Calculated properties

Ti2HfCN2 (Imm2); DFT (r2SCAN); density of states N(E) averaged over approximately EF ± 0.2 eV: 0.349 states/eV per atom
HfZr2SiO8 (I-4); SevenNet-0 (machine-learned potential); wavenumber of the lowest-lying optical phonon at the Brillouin zone centre (negative if imaginary): 61.52 cm-1